Computed values

Crystal & System & Functional & Remark & log10(k_max / s⁻¹) at 300 °C in 100 Pa N2, with k_max an upper bound on the rate constant \\
\hline
gas-phase reaction Al(acac)I2 → AlI2 + acac & acac: acetylacetonate & a collision-limit estimate on ωB97M(2)//PBE0-D3(BJ) with Lindemann falloff & not checked against measurements & -30.3 \\
gas-phase reaction Ru(acac)2(CO)2 → Ru(acac)(CO)2 + acac & acac: acetylacetonate & a collision-limit estimate on ωB97M(2)//PBE0-D3(BJ) with Lindemann falloff & not checked against measurements & -8.8 \\
gas-phase reaction Al(CH3)Cl2 → AlCl2 + CH3 & - & a collision-limit estimate on ωB97M-V//PBE0-D3(BJ) with Lindemann falloff & not checked against measurements & -15.0 \\
gas-phase reaction BHBr2 → BBr2 + H & - & a collision-limit estimate on r2SCAN-D4//PBE0-D3(BJ) with Lindemann falloff & not checked against measurements & -24.5 \\